Simulation summary

formula & space group & case & method & mean nearest-neighbour distance [Å] & film thickness (nucleus to nucleus) [Å] & shortest interatomic distance [Å] \\
\hline
BaSrRuO$_4$ & I4mm, no. 107 & (100) surface plane, 3.9 Å thick layer & GGA-PBEsol & 2.114 & 2.749 & 1.923 \\
MgZnSe2 & R3m & (11-20) surface, 6.1 Å film & DFT-LDA & 2.401 & 4.432 & 2.339 \\
hexagonal niobium disilicide & - & (0001) surface plane, 6.6 Å thick layer & GGA-PBEsol & 2.582 & 4.460 & 2.554 \\
MoFe$_2$B$_4$ & Immm, no. 71 & (001) surface plane, 6.3 Å thick layer & GGA-PBEsol & 1.939 & 4.555 & 1.794 \\